Computed values

| Crystal | System | Method | Remark | Result |
|---|---|---|---|---|
| clean GaP(110) | neutral O atom on P's site, 1.25 nm² cell | rev-vdW-DF2//r2SCAN+rVV10 | r2SCAN+rVV10 missed its lab check; includes a rearrangement of the surface | E_seg (layer 6 → layer 3), negative if favorable 0.06 eV; E_seg(6→4), negative = favourable -0.04 eV |
| Cl-terminated Ge(110) | neutral Se atom on Ge's site, 1.36 nm² surface cell | r2SCAN+rVV10 | this method missed its lab check; includes a rearrangement of the surface; includes the strain of a crowded layer | E_seg (layer 6 → layer 3), negative if favorable -0.29 eV |